Computed values

Calculations on a (010)-oriented surface of Ca1 O4 Zn3 (Amm2, #38) (11.8 Å thick) with rSCAN yield a CBM depth below vacuum of 3.83 eV. With HSE06@PBE, we obtain for a (110)-oriented surface of zinc blende Si0.5Ge0.5 (film thickness: 15.7 Å, termination: H) a calculated minimum direct band gap of 1.448 eV.